Simulation summary

In2AgAsTe2 in I-4m2 was studied in Boltzmann equation in r2SCAN (remark: without scattering by electrons), where its κL,max/κL,min at 300 K (r2SCAN, BTE) equals 1.68, its lowest directional κL at 300 K (r2SCAN, phonon BTE) equals 1.72 W/(m·K) and its average κL (r2SCAN, 300 K) equals 2.5 W/(m·K). AlBa2LiGe2 in Ibam was studied in Boltzmann equation in r2SCAN+rVV10 (remark: without scattering by electrons; metallic, and in good metals electrons carry most of the heat; the lattice part leaves out scattering by electrons, so may be too high), where its κL,max/κL,min at 300 K (r2SCAN, BTE) equals 1.85, its lowest directional κL at 300 K (r2SCAN, phonon BTE) equals 1.68 W/(m·K) and its r²SCAN+rVV10 κl,avg at T = 300 K equals 2.54 W/(m·K).